r²SCAN gives Ta4SiB in P4/mcc an average Bader volume per Ta atom of 15.3 Å³, an average Bader volume per Si atom of 16.1 Å³ and an average Bader volume per B atom of 11.3 Å³.
r²SCAN gives PdNi4Co3 in C2/m an elastic constant C44 of 151 GPa, an elastic constant C55 of 92.5 GPa, an elastic constant C66 of 118 GPa, an elastic constant C15 of -37.3 GPa, an elastic constant C25 of -24.7 GPa and an elastic constant C35 of 41.1 GPa.
r²SCAN gives NbHfB4 in Immm a B–B nearest-neighbor distance of 1.79 Å, a dNN(Hf–B) of 2.47 Å and a dNN(Nb–B) of 2.48 Å.
r²SCAN predicts that SnIn3RhBa in Pmma (remark: metallic, and in good metals electrons carry most of the heat) has a B/G ratio of 1.95, a longitudinal wave velocity of 3.28 km/s, a transverse elastic wave velocity vt of 1.81 km/s, an average sound velocity of 2.02 km/s, a Debye temperature (ΘD) of 202 K and a κph,min of 0.44 W/(m·K).
r²SCAN gives Ti3AlC4 in Pm-3m an average Bader charge of Ti of 1.80 e, an average Bader charge of Al of 2.44 e and an average Bader charge of C of -1.96 e.
r²SCAN predicts that ZnTiZr2C in P4/mmm has a V/N of 17 Å^3/atom.
r²SCAN gives Ca5Ag5Zn2 in C2/m a plasma energy of 4.04 eV, a √⟨v_F²⟩ of 5.49 ×10⁵ m/s, a bulk resistivity × electron mean free path of 17.9 ×10⁻¹⁶ Ω m², a min. plasma freq. of 3.40 eV, a maximum plasma energy ħω_p of 4.37 eV and a ρ × λ (best axis) of 15.4 ×10⁻¹⁶ Ω m².
r²SCAN+rVV10 gives Bi2Ga2In3 in C2/m a Ga–Ga nearest-neighbor distance of 2.51 Å, a dNN(In–Ga) of 2.75 Å and a dNN(Ga–Bi) of 2.95 Å.